r2SCAN run on Ca₄IrO₆ in R3̄c, calculated at 600 K finished: cubic-to-harmonic force ratio in percent at classical thermal displacements = 22, percentage contribution of four-phonon processes to the scattering of heat-carrying phonons = 13, percentage contribution of tunneling to thermal conductivity = 27
r2SCAN+rVV10 run on demicheleite-(Cl) (bismuth sulfide chloride), calculated at 300 K finished: cubic-to-harmonic force ratio in percent at classical thermal displacements = 17, percentage contribution of four-phonon processes to the scattering of heat-carrying phonons = 13, percentage contribution of tunneling to thermal conductivity = 9
r2SCAN run on langasite-type BNGS, calculated at 300 K finished: cubic-to-harmonic force ratio in percent at classical thermal displacements = 16, percentage contribution of four-phonon processes to the scattering of heat-carrying phonons = 9, percentage contribution of tunneling to thermal conductivity = 14
r2SCAN run on Ba₂Ge in Pnma, calculated at 600 K finished: cubic-to-harmonic force ratio in percent at classical thermal displacements = 30, percentage contribution of four-phonon processes to the scattering of heat-carrying phonons = 17, percentage contribution of tunneling to thermal conductivity = 32
r2SCAN+U run on ZnMnSnO₄ in P4₁22, calculated at 300 K finished: cubic-to-harmonic force ratio in percent at classical thermal displacements = 16, percentage contribution of four-phonon processes to the scattering of heat-carrying phonons = 7, percentage contribution of tunneling to thermal conductivity = 7
r2SCAN+U run on MgMnSiO₅ in P1̄, calculated at 300 K finished: cubic-to-harmonic force ratio in percent at classical thermal displacements = 13, percentage contribution of four-phonon processes to the scattering of heat-carrying phonons = 17, percentage contribution of tunneling to thermal conductivity = 25
r2SCAN run on La₂N₂S in C2/c, calculated at 300 K finished: cubic-to-harmonic force ratio in percent at classical thermal displacements = 16, percentage contribution of four-phonon processes to the scattering of heat-carrying phonons = 6, percentage contribution of tunneling to thermal conductivity = 5
r2SCAN run on ordered Mg₀.₇₅Zn₀.₂₅O in P4̄3m, calculated at 600 K finished: cubic-to-harmonic force ratio in percent at classical thermal displacements = 26, percentage contribution of four-phonon processes to the scattering of heat-carrying phonons = 9, percentage contribution of tunneling to thermal conductivity = 4
r2SCAN run on danburite (CaSi₂B₂O₈), calculated at 300 K finished: cubic-to-harmonic force ratio in percent at classical thermal displacements = 12, percentage contribution of four-phonon processes to the scattering of heat-carrying phonons = 7, percentage contribution of tunneling to thermal conductivity = 9
r2SCAN run on Ba₂PN₃ in P1̄, calculated at 600 K finished: cubic-to-harmonic force ratio in percent at classical thermal displacements = 22, percentage contribution of four-phonon processes to the scattering of heat-carrying phonons = 20, percentage contribution of tunneling to thermal conductivity = 28
r2SCAN+rVV10 run on CdI2-type SiS2 in P-3m1, at 600 K finished: cubic-to-harmonic force ratio in percent at classical thermal displacements = 19, percentage contribution of four-phonon processes to the scattering of heat-carrying phonons = 7, percentage contribution of tunneling to thermal conductivity = 2
r2SCAN run on Dy(SeO3)Cl in Pnma, at 300 K finished: cubic-to-harmonic force ratio in percent at classical thermal displacements = 16, percentage contribution of four-phonon processes to the scattering of heat-carrying phonons = 22, percentage contribution of tunneling to thermal conductivity = 11
r2SCAN run on boron trioxide-I, calculated at 300 K finished: cubic-to-harmonic force ratio in percent at classical thermal displacements = 12, percentage contribution of four-phonon processes to the scattering of heat-carrying phonons = 14, percentage contribution of tunneling to thermal conductivity = 4
r2SCAN+rVV10 run on Ba₂MgBiSb in Cmc2₁, calculated at 600 K finished: cubic-to-harmonic force ratio in percent at classical thermal displacements = 27, percentage contribution of four-phonon processes to the scattering of heat-carrying phonons = 13, percentage contribution of tunneling to thermal conductivity = 12
r2SCAN run on Sc5Ge3 in P63/mcm, at 300 K finished: cubic-to-harmonic force ratio in percent at classical thermal displacements = 15, percentage contribution of four-phonon processes to the scattering of heat-carrying phonons = 8, percentage contribution of tunneling to thermal conductivity = 4
r2SCAN+rVV10 run on rhodium tribromide (RhBr₃) in C2/m, calculated at 600 K finished: cubic-to-harmonic force ratio in percent at classical thermal displacements = 23, percentage contribution of four-phonon processes to the scattering of heat-carrying phonons = 12, percentage contribution of tunneling to thermal conductivity = 4
r2SCAN+rVV10 run on LiHgPO4 in P-421m, at 600 K finished: cubic-to-harmonic force ratio in percent at classical thermal displacements = 21, percentage contribution of four-phonon processes to the scattering of heat-carrying phonons = 26, percentage contribution of tunneling to thermal conductivity = 23
r2SCAN+rVV10 run on Sr₂Mg₂Sb₃ in C2/m, calculated at 300 K finished: cubic-to-harmonic force ratio in percent at classical thermal displacements = 21, percentage contribution of four-phonon processes to the scattering of heat-carrying phonons = 10, percentage contribution of tunneling to thermal conductivity = 6
r2SCAN run on BaLaON in Pca2₁, calculated at 600 K finished: cubic-to-harmonic force ratio in percent at classical thermal displacements = 25, percentage contribution of four-phonon processes to the scattering of heat-carrying phonons = 15, percentage contribution of tunneling to thermal conductivity = 14
r2SCAN run on AlIrF₆ in R3̄, calculated at 300 K finished: cubic-to-harmonic force ratio in percent at classical thermal displacements = 16, percentage contribution of four-phonon processes to the scattering of heat-carrying phonons = 6, percentage contribution of tunneling to thermal conductivity = 2
r2SCAN run on palladium(II) sulfate (PdSO₄) in C2/c, calculated at 600 K finished: cubic-to-harmonic force ratio in percent at classical thermal displacements = 20, percentage contribution of four-phonon processes to the scattering of heat-carrying phonons = 39, percentage contribution of tunneling to thermal conductivity = 14
r2SCAN run on LaYS3 in P21/m, at 300 K finished: cubic-to-harmonic force ratio in percent at classical thermal displacements = 16, percentage contribution of four-phonon processes to the scattering of heat-carrying phonons = 10, percentage contribution of tunneling to thermal conductivity = 19
r2SCAN run on AgCrSnS₄ in Imma, calculated at 600 K finished: cubic-to-harmonic force ratio in percent at classical thermal displacements = 25, percentage contribution of four-phonon processes to the scattering of heat-carrying phonons = 18, percentage contribution of tunneling to thermal conductivity = 12
r2SCAN+U run on SrMn4O8 in C2/m, at 300 K finished: cubic-to-harmonic force ratio in percent at classical thermal displacements = 14, percentage contribution of four-phonon processes to the scattering of heat-carrying phonons = 7, percentage contribution of tunneling to thermal conductivity = 3